First-principles data

## H interstitial in low-density amorphous InGaZnO₄ (5.24 g/cm³), structure 3, 168 atoms per cell, E_F = E_C, μ = ½E(H₂)
DD-PBE0 results
remark: a learned potential made the glass; the activation energy is too high, to judge by measurements
lowest formation energy plus long-range migration barrier (charge +1): 0.62 eV